Calculated properties

a-InGaZnO4 (low density, 5.24 g/cc), In atom (neighbours O at 2.06, 2.07, 2.16, 2.17 and 2.25 Å; nearest metal Ga at 2.91 Å; 6.5 Å from the defect) at an O vacancy (charge +1; the missing O was bonded to 2 In and 1 Ga; nearest metals In at 2.4 Å, In at 2.5 Å, Ga at 3.1 Å, Ga at 3.1 Å and In at 3.5 Å) by HSE06 on r2SCAN geometries (remark: a learned potential made the glass; this form is never the stable one in HSE06) => integrated s spin density within the atom's PAW sphere 0.004 electrons, p-projected spin density integrated over the atomic PAW sphere 0.002 electrons, local d spin magnetization in the PAW sphere 0.000 electrons
In-Ga-Zn oxide (amorphous, 1:4:1 metal atomic ratio), O atom (neighbours In at 2.01 Å (which has 5 O), In at 2.05 Å (5 O), In at 2.25 Å (5 O); 2.59 Å from the defect) at an O vacancy (charge +1; the missing O was bonded to 3 In and 1 Ga; nearest metals Ga at 1.9 Å, In at 2.3 Å, In at 2.6 Å, In at 2.6 Å and Ga at 3.2 Å) by HSE06 on r2SCAN geometries (remark: a learned potential made the glass; this form is never the stable one in HSE06) => integrated s spin density within the atom's PAW sphere 0.005 electrons, p-projected spin density integrated over the atomic PAW sphere 0.054 electrons
non-crystalline In-Zn oxide of metal composition In:Zn = 1:1, In atom (neighbours O at 2.07, 2.11, 2.12, 2.18 and 2.52 Å; nearest metal In at 3.10 Å; 2.43 Å from the defect) at an O vacancy (charge +1; the missing O was bonded to 4 In; nearest metals In at 2.1 Å, In at 2.3 Å, In at 2.4 Å, In at 2.4 Å and Zn at 3.3 Å) by LAK on r2SCAN geometries (remark: a learned potential made the glass; it may ionize in a larger cell; this form is never the stable one in HSE06) => integrated s spin density within the atom's PAW sphere 0.006 electrons, p-projected spin density integrated over the atomic PAW sphere 0.000 electrons, local d spin magnetization in the PAW sphere 0.002 electrons
non-crystalline In-Ga oxide of metal composition In:Ga = 1:1, In atom (neighbours O at 2.06, 2.11, 2.14, 2.23, 2.29 and 2.40 Å; nearest metal Ga at 2.99 Å; 5.51 Å from the defect) at an O vacancy (charge +1; the missing O was bonded to 2 In and 1 Ga; nearest metals In at 2.0 Å, Ga at 3.1 Å, In at 3.1 Å, Ga at 3.2 Å and Ga at 3.2 Å) by LAK on r2SCAN geometries (remark: a learned potential made the glass; this form is never the stable one in HSE06) => integrated s spin density within the atom's PAW sphere 0.001 electrons, p-projected spin density integrated over the atomic PAW sphere 0.001 electrons, local d spin magnetization in the PAW sphere 0.001 electrons
In-Ga-Zn oxide (amorphous, 1:1:4 metal atomic ratio), Zn atom (neighbours O at 1.93, 1.95 and 1.95 Å; nearest metal Zn at 2.85 Å; 1.87 Å from the defect) at an O vacancy (charge +1; the missing O was bonded to 4 Zn; nearest metals Zn at 1.9 Å, Zn at 1.9 Å, Zn at 2.7 Å, Zn at 2.7 Å and Zn at 3.4 Å) by LAK on r2SCAN geometries (remark: a learned potential made the glass; it may ionize in a larger cell; this form is never the stable one in HSE06) => integrated s spin density within the atom's PAW sphere 0.022 electrons, p-projected spin density integrated over the atomic PAW sphere 0.032 electrons, local d spin magnetization in the PAW sphere 0.017 electrons
In-Ga-Zn oxide (amorphous, 5:1:3 metal atomic ratio), In atom (neighbours O at 2.07, 2.17, 2.17, 2.17 and 2.29 Å; nearest metal Zn at 3.19 Å; 4.63 Å from the defect) at an O vacancy (charge +1; the missing O was bonded to 4 In; nearest metals In at 2.0 Å, In at 2.4 Å, In at 2.6 Å, In at 2.6 Å and Zn at 3.3 Å) by r2SCAN (remark: a learned potential made the glass; it may ionize in a larger cell) => integrated s spin density within the atom's PAW sphere 0.005 electrons, p-projected spin density integrated over the atomic PAW sphere 0.002 electrons, local d spin magnetization in the PAW sphere 0.001 electrons
In-Ga-Zn oxide (amorphous, 2:1:1 metal atomic ratio), In atom (neighbours O at 2.14, 2.18, 2.19, 2.20, 2.27 and 2.29 Å; nearest metal Ga at 3.02 Å; 3.91 Å from the defect) at an O vacancy (charge +1; the missing O was bonded to 2 In and 1 Ga; nearest metals In at 1.9 Å, Ga at 2.2 Å, In at 2.2 Å, Zn at 3.8 Å and In at 3.9 Å) by LAK on r2SCAN geometries (remark: a learned potential made the glass; this form is never the stable one in HSE06) => integrated s spin density within the atom's PAW sphere -0.001 electrons, p-projected spin density integrated over the atomic PAW sphere -0.001 electrons, local d spin magnetization in the PAW sphere 0.000 electrons
non-crystalline Ga-Zn oxide of metal composition Ga:Zn = 5:1, Ga atom (neighbours O at 1.81, 1.85, 1.91 and 1.98 Å; nearest metal Zn at 2.95 Å; 2.09 Å from the defect) at an O vacancy (charge +1; the missing O was bonded to 2 Ga and 1 Zn; nearest metals Ga at 1.8 Å, Ga at 2.1 Å, Zn at 2.4 Å, Ga at 2.8 Å and Ga at 3.2 Å) by LAK on r2SCAN geometries (remark: a learned potential made the glass; this form is never the stable one in HSE06) => integrated s spin density within the atom's PAW sphere 0.007 electrons, p-projected spin density integrated over the atomic PAW sphere 0.003 electrons, local d spin magnetization in the PAW sphere 0.003 electrons
In-Ga-Zn oxide (amorphous, 1:2:1 metal atomic ratio), Ga atom (neighbours O at 1.80, 1.87 and 1.92 Å; H at 1.58 Å; nearest metal Zn at 2.93 Å; 1.58 Å from the defect) at an O vacancy holding one H (charge 0; as H on metal; the missing O was bonded to 3 In and 1 Ga; nearest metals Ga at 2.2 Å, In at 2.4 Å, In at 2.5 Å, In at 2.6 Å and Zn at 3.1 Å) by r2SCAN (remark: a learned potential made the glass; it may ionize in a larger cell; this form is never the stable one in HSE06) => integrated s spin density within the atom's PAW sphere 0.003 electrons, p-projected spin density integrated over the atomic PAW sphere 0.008 electrons, local d spin magnetization in the PAW sphere 0.001 electrons
non-crystalline In-Zn oxide of metal composition In:Zn = 1:3, H atom (neighbours Zn at 1.70 Å (which has 2 O), Zn at 1.71 Å (3 O); nearest O at 2.91 and 2.93 Å) at an O vacancy holding two H (charge +1; as two H on metals; the missing O was bonded to 4 Zn; nearest metals Zn at 1.7 Å, Zn at 2.0 Å, Zn at 2.5 Å, Zn at 3.2 Å and Zn at 3.5 Å) by r2SCAN (remark: a learned potential made the glass; the structure isn't a minimum in HSE06; this form is never the stable one in HSE06) => integrated s spin density within the atom's PAW sphere 0.007 electrons
amorphous In-Zn oxide (In:Zn = 1:5), Zn atom (neighbours O at 1.92, 1.93, 1.96 and 1.97 Å; nearest metal Zn at 2.79 Å; 3.03 Å from the defect) at interstitial H (charge 0; as H on metal; nearest metals Zn at 1.7 Å, Zn at 1.8 Å, Zn at 2.1 Å, Zn at 3.0 Å and Zn at 3.1 Å) by HSE06 on r2SCAN geometries (remark: a learned potential made the glass; the structure isn't a minimum in HSE06; this form is never the stable one in HSE06) => integrated s spin density within the atom's PAW sphere -0.002 electrons, p-projected spin density integrated over the atomic PAW sphere -0.003 electrons, local d spin magnetization in the PAW sphere 0.008 electrons
In-Ga-Zn oxide (amorphous, 3:1:1 metal atomic ratio), In atom (neighbours O at 2.06, 2.10, 2.12, 2.17 and 2.30 Å; nearest metal In at 3.23 Å; 4.41 Å from the defect) at an O vacancy (charge +1; the missing O was bonded to 3 In and 1 Ga; nearest metals In at 1.9 Å, Ga at 2.0 Å, In at 2.7 Å, In at 2.7 Å and In at 3.6 Å) by r2SCAN (remark: a learned potential made the glass; this form is never the stable one in HSE06) => integrated s spin density within the atom's PAW sphere 0.004 electrons, p-projected spin density integrated over the atomic PAW sphere 0.003 electrons, local d spin magnetization in the PAW sphere 0.001 electrons
a-Ga2O3, O atom (neighbours Ga at 1.87 Å (which has 4 O), Ga at 1.92 Å (5 O), Ga at 1.99 Å (6 O); 2.27 Å from the defect) at an O vacancy holding one H (charge 0; as H on metal; the missing O was bonded to 4 Ga; nearest metals Ga at 1.6 Å, Ga at 2.0 Å, Ga at 2.2 Å, Ga at 2.2 Å and Ga at 3.3 Å) by LAK on r2SCAN geometries (remark: a learned potential made the glass; it may ionize in a larger cell; this form is never the stable one in HSE06) => integrated s spin density within the atom's PAW sphere 0.005 electrons, p-projected spin density integrated over the atomic PAW sphere 0.045 electrons
amorphous Ga-Zn oxide (Ga:Zn = 2:1), Ga atom (neighbours O at 1.83, 1.88, 2.03 and 2.20 Å; nearest metal Ga at 2.74 Å; 1.86 Å from the defect) at an O vacancy (charge +1; the missing O was bonded to 3 Ga; nearest metals Ga at 1.6 Å, Ga at 1.9 Å, Ga at 2.1 Å, Zn at 3.2 Å and Ga at 3.2 Å) by HSE06 on r2SCAN geometries (remark: a learned potential made the glass; this form is never the stable one in HSE06) => integrated s spin density within the atom's PAW sphere 0.076 electrons, p-projected spin density integrated over the atomic PAW sphere 0.068 electrons, local d spin magnetization in the PAW sphere 0.009 electrons
amorphous Ga-Zn oxide (Ga:Zn = 1:2), Zn atom (neighbours O at 1.94, 1.98, 2.06 and 2.17 Å; nearest metal Zn at 2.72 Å; 5.45 Å from the defect) at an O vacancy holding one H (charge 0; as H on metal; the missing O was bonded to 1 Ga and 3 Zn; nearest metals Zn at 1.7 Å, Zn at 1.9 Å, Zn at 2.3 Å, Ga at 2.7 Å and Zn at 3.3 Å) by r2SCAN (remark: a learned potential made the glass; this form is never the stable one in HSE06) => integrated s spin density within the atom's PAW sphere 0.005 electrons, p-projected spin density integrated over the atomic PAW sphere 0.004 electrons, local d spin magnetization in the PAW sphere 0.001 electrons
amorphous In-Ga-Zn oxide (In:Ga:Zn = 2:3:1), In atom (neighbours O at 2.06, 2.09, 2.10, 2.32 and 2.41 Å; nearest metal Ga at 3.03 Å; 2.15 Å from the defect) at an O vacancy (charge +1; the missing O was bonded to 3 In; nearest metals In at 2.0 Å, In at 2.1 Å, In at 2.5 Å, Zn at 3.4 Å and Ga at 3.5 Å) by LAK on r2SCAN geometries (remark: a learned potential made the glass; this form is never the stable one in HSE06) => integrated s spin density within the atom's PAW sphere 0.030 electrons, p-projected spin density integrated over the atomic PAW sphere 0.024 electrons, local d spin magnetization in the PAW sphere 0.010 electrons
non-crystalline Ga-Zn oxide of metal composition Ga:Zn = 1:5, Zn atom (neighbours O at 1.95, 2.00 and 2.03 Å; nearest metal Zn at 2.76 Å; 1.91 Å from the defect) with the most spin in its sphere at an O vacancy (charge +1; the missing O was bonded to 4 Zn; nearest metals Zn at 1.8 Å, Zn at 1.9 Å, Zn at 2.4 Å, Zn at 3.0 Å and Zn at 3.1 Å) by HSE06 on r2SCAN geometries (remark: a learned potential made the glass; this form is never the stable one in HSE06) => integrated s spin density within the atom's PAW sphere 0.075 electrons, p-projected spin density integrated over the atomic PAW sphere 0.059 electrons, local d spin magnetization in the PAW sphere 0.002 electrons
In-Ga-Zn oxide (amorphous, 1:3:6 metal atomic ratio), Zn atom (neighbours O at 1.87, 1.96, 2.01 and 2.08 Å; nearest metal Zn at 2.93 Å; 3.71 Å from the defect) at interstitial H (charge 0; as H on metal; nearest metals Zn at 1.7 Å, Zn at 1.7 Å, Zn at 2.8 Å, Zn at 3.0 Å and Zn at 3.1 Å) by LAK on r2SCAN geometries (remark: a learned potential made the glass; the structure isn't a minimum in HSE06; this form is never the stable one in HSE06) => integrated s spin density within the atom's PAW sphere -0.002 electrons, p-projected spin density integrated over the atomic PAW sphere -0.003 electrons, local d spin magnetization in the PAW sphere 0.005 electrons
In-Ga-Zn oxide (amorphous, 1:1:2 metal atomic ratio), In atom (neighbours O at 2.02, 2.08, 2.11, 2.14 and 2.57 Å; nearest metal Zn at 3.06 Å; 5.0 Å from the defect) at an O vacancy (charge +1; the missing O was bonded to 2 In and 1 Ga; nearest metals In at 2.1 Å, Ga at 2.5 Å, In at 2.6 Å, Zn at 3.1 Å and In at 4.0 Å) by LAK on r2SCAN geometries (remark: a learned potential made the glass; this form is never the stable one in HSE06) => integrated s spin density within the atom's PAW sphere 0.001 electrons, p-projected spin density integrated over the atomic PAW sphere 0.000 electrons, local d spin magnetization in the PAW sphere 0.000 electrons
amorphous In-Ga-Zn oxide (In:Ga:Zn = 5:1:6), Zn atom (neighbours O at 1.88, 1.90 and 1.92 Å; nearest metal Zn at 3.00 Å; 2.13 Å from the defect) at an O vacancy (charge +1; the missing O was bonded to 1 In, 1 Ga and 1 Zn; nearest metals Ga at 1.8 Å, Zn at 2.1 Å, In at 2.4 Å, Zn at 3.3 Å and Zn at 3.8 Å) by r2SCAN (remark: a learned potential made the glass; it may ionize in a larger cell; this form is never the stable one in HSE06) => integrated s spin density within the atom's PAW sphere 0.004 electrons, p-projected spin density integrated over the atomic PAW sphere 0.010 electrons, local d spin magnetization in the PAW sphere 0.009 electrons
non-crystalline In-Zn oxide of metal composition In:Zn = 1:2, O atom (neighbours Zn at 1.95 Å (which has 4 O), Zn at 2.03 Å (5 O), In at 2.11 Å (4 O), In at 2.23 Å (6 O); 3.04 Å from the defect) at an O vacancy (charge +1; the missing O was bonded to 2 In and 2 Zn; nearest metals In at 2.0 Å, Zn at 2.3 Å, Zn at 2.5 Å, In at 2.7 Å and Zn at 3.2 Å) by HSE06 on r2SCAN geometries (remark: a learned potential made the glass; it may ionize in a larger cell; this form is never the stable one in HSE06) => integrated s spin density within the atom's PAW sphere 0.007 electrons, p-projected spin density integrated over the atomic PAW sphere 0.057 electrons
In-Ga-Zn oxide (amorphous, 3:1:2 metal atomic ratio), In atom (neighbours O at 2.16, 2.18, 2.20, 2.20, 2.22 and 2.30 Å; nearest metal In at 3.18 Å; 5.02 Å from the defect) at an O vacancy holding one H (charge 0; as H on metal; the missing O was bonded to 3 In and 1 Ga; nearest metals Zn at 1.7 Å, Ga at 1.8 Å, In at 2.5 Å, Zn at 2.9 Å and Zn at 3.5 Å) by HSE06 on r2SCAN geometries (remark: a learned potential made the glass; this form is never the stable one in HSE06) => integrated s spin density within the atom's PAW sphere 0.006 electrons, p-projected spin density integrated over the atomic PAW sphere 0.004 electrons, local d spin magnetization in the PAW sphere 0.001 electrons
non-crystalline Ga-Zn oxide of metal composition Ga:Zn = 1:1, Zn atom (neighbours O at 1.88, 1.99, 2.04 and 2.13 Å; nearest metal Zn at 2.75 Å; 5.11 Å from the defect) at an O vacancy (charge +1; the missing O was bonded to 2 Ga and 1 Zn; nearest metals Zn at 1.9 Å, Ga at 2.1 Å, Ga at 2.3 Å, Ga at 3.2 Å and Zn at 3.2 Å) by LAK on r2SCAN geometries (remark: a learned potential made the glass; it may ionize in a larger cell; this form is never the stable one in HSE06) => integrated s spin density within the atom's PAW sphere 0.005 electrons, p-projected spin density integrated over the atomic PAW sphere 0.002 electrons, local d spin magnetization in the PAW sphere 0.002 electrons
In-Ga-Zn oxide (amorphous, 4:2:3 metal atomic ratio), In atom (neighbours O at 2.04, 2.13, 2.14 and 2.15 Å; nearest metal Ga at 2.90 Å; 1.95 Å from the defect) at an O vacancy (charge +1; the missing O was bonded to 1 In, 1 Ga and 1 Zn; nearest metals Ga at 1.7 Å, In at 2.0 Å, Zn at 2.3 Å, In at 3.2 Å and Zn at 3.4 Å) by HSE06 on r2SCAN geometries (remark: a learned potential made the glass; this form is never the stable one in HSE06) => integrated s spin density within the atom's PAW sphere 0.028 electrons, p-projected spin density integrated over the atomic PAW sphere 0.038 electrons, local d spin magnetization in the PAW sphere 0.013 electrons
In-Ga-Zn oxide (amorphous, 10:1:1 metal atomic ratio), In atom (neighbours O at 2.04, 2.17, 2.26, 2.28 and 2.29 Å; nearest metal In at 2.99 Å; 2.83 Å from the defect) at an O vacancy holding one H (charge 0; as H on metal; the missing O was bonded to 4 In; nearest metals In at 1.9 Å, In at 2.3 Å, Zn at 2.6 Å, In at 2.8 Å and In at 2.9 Å) by r2SCAN (remark: a learned potential made the glass; it may ionize in a larger cell; this form is never the stable one in HSE06) => integrated s spin density within the atom's PAW sphere 0.046 electrons, p-projected spin density integrated over the atomic PAW sphere 0.034 electrons, local d spin magnetization in the PAW sphere 0.011 electrons
non-crystalline In-Ga oxide of metal composition In:Ga = 1:2, Ga atom (neighbours O at 1.82, 1.83 and 1.88 Å; nearest metal Ga at 3.03 Å; 1.87 Å from the defect) with the most spin in its sphere at an O vacancy (charge +1; the missing O was bonded to 2 In and 1 Ga; nearest metals Ga at 1.9 Å, In at 2.1 Å, In at 2.4 Å, Ga at 3.0 Å and Ga at 3.4 Å) by r2SCAN (remark: a learned potential made the glass; this form is never the stable one in HSE06) => integrated s spin density within the atom's PAW sphere 0.050 electrons, p-projected spin density integrated over the atomic PAW sphere 0.068 electrons, local d spin magnetization in the PAW sphere 0.013 electrons
non-crystalline In-Zn oxide of metal composition In:Zn = 2:1, In atom (neighbours O at 2.07, 2.13, 2.21 and 2.22 Å; nearest metal Zn at 3.24 Å; 2.04 Å from the defect) with the most spin in its sphere at an O vacancy (charge +1; the missing O was bonded to 4 In; nearest metals In at 2.0 Å, In at 2.3 Å, In at 2.4 Å, In at 2.8 Å and Zn at 3.7 Å) by LAK on r2SCAN geometries (remark: a learned potential made the glass; the structure isn't a minimum in HSE06; it may ionize in a larger cell; this form is never the stable one in HSE06) => integrated s spin density within the atom's PAW sphere 0.138 electrons, p-projected spin density integrated over the atomic PAW sphere 0.103 electrons, local d spin magnetization in the PAW sphere -0.003 electrons
In-Ga-Zn oxide (amorphous, 1:3:2 metal atomic ratio), In atom (neighbours O at 2.07, 2.15, 2.21, 2.23 and 2.24 Å; nearest metal Zn at 3.16 Å; 5.44 Å from the defect) at an O vacancy (charge +1; the missing O was bonded to 1 In, 1 Ga and 1 Zn; nearest metals In at 2.3 Å, Zn at 2.3 Å, Ga at 2.6 Å, Zn at 3.2 Å and Ga at 3.6 Å) by HSE06 on r2SCAN geometries (remark: a learned potential made the glass; it may ionize in a larger cell; this form is never the stable one in HSE06) => integrated s spin density within the atom's PAW sphere 0.003 electrons, p-projected spin density integrated over the atomic PAW sphere 0.000 electrons, local d spin magnetization in the PAW sphere 0.000 electrons
amorphous In-Ga-Zn oxide (In:Ga:Zn = 2:1:2), Zn atom (neighbours O at 1.93, 1.96 and 2.01 Å; nearest metal Zn at 2.81 Å; 1.47 Å from the defect) with the most spin in its sphere at an O vacancy (charge +1; the missing O was bonded to 1 In and 3 Zn; nearest metals Zn at 1.5 Å, Zn at 2.1 Å, In at 2.5 Å, Zn at 3.5 Å and Ga at 3.6 Å) by HSE06 on r2SCAN geometries (remark: a learned potential made the glass; it may ionize in a larger cell; this form is never the stable one in HSE06) => integrated s spin density within the atom's PAW sphere 0.090 electrons, p-projected spin density integrated over the atomic PAW sphere 0.069 electrons, local d spin magnetization in the PAW sphere -0.007 electrons